DFT results

Formula  Symmetry  Case  Method  Remark  Result  measured
CH4N2Se  P-421m  -  rMGGAC  doubtful  hole mass (harmonic mean over directions) 2.406 m_e  -
C2Cl4N3P  Cmcm  [001] axis strained uniaxially by -2%  r2SCAN+rVV10  -  hole mass (harmonic mean over directions) 1.796 m_e; energy relative to the unstrained cell 0.959 meV/atom; uniaxial stress, positive in tension -0.879 GPa  -
SiH4 (silane)  C2/c  at a pressure of 2 GPa  r2SCAN+rVV10  -  hole mass (harmonic mean over directions) 1.027 m_e  -
PS3F  Pc  +2.4% biaxial strain in the (100) plane  DFT (LDA)  -  hole mass (harmonic mean over directions) 1.482 m_e  -
Mn2GeCl6  P-31m  -  TASK  -  hole mass (harmonic mean over directions) 1.347 m_e; largest spin moment on one atom 4.546 μB  -
AuAgK2S2  C2/m  -  DFT (LDA)  -  hole mass (harmonic mean over directions) 0.791 m_e; shear modulus (Hill average) 11.79 GPa; Young's modulus (Hill average) 30.81 GPa; Poisson's ratio (Hill average) 0.307; longitudinal speed of sound in a polycrystal 2.889 km/s  -
CuInS2  R-3m  -  revTPSS  doubtful  hole mass (harmonic mean over directions) 0.767 m_e  CuInS2 (roquesite, I-42d): hole mass 1.3 m_e (Hall effect)
C16H24B2P2  P-1  at a pressure of 1 GPa  rVV10  -  hole mass (harmonic mean over directions) 1.729 m_e  -
MgCdGe2As4  C2  C2 order  DFT-r2SCAN  -  hole mass (harmonic mean over directions) 0.126 m_e; energy relative to the I-4 order 0.940 meV/atom  -
AlAsSiS  P3m1  biaxially strained by +1% in the (0001) plane  LAK  -  hole mass (harmonic mean over directions) 0.552 m_e; median energy of the optical transitions 5.476 eV  -
C10H4O2S4  P-1  -  rVV10  doubtful  hole mass (harmonic mean over directions) 3.042 m_e  -
AlKSe2  I4/mcm  biaxially strained by -2.4% in the (001) plane  DFT-PBEsol  -  hole mass (harmonic mean over directions) 0.746 m_e; median energy of the optical transitions 5.803 eV; energy relative to the unstrained cell 5.779 meV/atom; mean in-plane stress, positive in tension -1.561 GPa  -
TiHfCa2O6  I4/m  at a pressure of 1.5 GPa  DFT-r2SCAN  doubtful  hole mass (harmonic mean over directions) 0.740 m_e  -
LaTaN2O  Fmmm  +3% uniaxial strain along [100]  vdW-DF-cx  doubtful  hole mass (harmonic mean over directions) 2.462 m_e  -
SnCaTeO6  P312  [1-100] axis strained uniaxially by +1%  SG4  -  hole mass (harmonic mean over directions) 3.542 m_e; energy relative to the unstrained cell 0.650 meV/atom; uniaxial stress, positive in tension 1.672 GPa  -
Cd2HgS2Se  R3m  -  EV93  -  hole mass (harmonic mean over directions) 0.249 m_e  -
InKS2  C2  -  mBEEF  -  hole mass (harmonic mean over directions) 1.017 m_e  -
4H-GeC  P63mc  -  r2SCAN+D3(BJ)-ATM  -  hole mass (harmonic mean over directions) 0.440 m_e  -
orthorhombic germanium selenide  -  +1.5% strain along the [010] axis, no transverse cell relaxation  TM  doubtful  hole mass (harmonic mean over directions) 1.411 m_e  -
Al4As3Sb  R3m  -  r2SCAN+rVV10  -  hole mass (harmonic mean over directions) 0.275 m_e  -
CuRbCs4Sb2  R-3m  +2% strain along the [1-100] axis, no transverse cell relaxation  DFT-r2SCAN  doubtful  hole mass (harmonic mean over directions) 1.026 m_e  -
ZnAs2F12  P-1  -  optB88-vdW  doubtful  hole mass (harmonic mean over directions) 5.896 m_e  -
Al4P3Sb  P-4m2  -  BEEF-vdW  doubtful  hole mass (harmonic mean over directions) 0.368 m_e  -
AlInHg2Cl4  Cm  -  LMBJ  -  hole mass (harmonic mean over directions) 0.181 m_e  -